First-principles data

compound  symmetry  theory  ⟨d⟩ from the Re site to its 13 NNs [Å]
Re<sub>2</sub>SiGe  P2<sub>1</sub>  DFT (r2SCAN)  2.767